Simulation summary

Crystal  Functional  Remark  Distance to the nearest Ru atom (at its lowest site) [Å]  Height above the clean surface's outermost atom (at its lowest site) [Å]  Bader charge (at its lowest site) [e]  Magnitude of its Hirshfeld spin moment (at its lowest site) [μB]
Cl monomer on bare RuO<sub>2</sub>(110)  rev-vdW-DF2  -  2.29  1.11  -0.42  0.01
a single W adatom on Ru(0001) with Ga in a quarter of its top layer  PBEsol  the added element's arrangement is assumed  2.33  1.44  0.47  0.00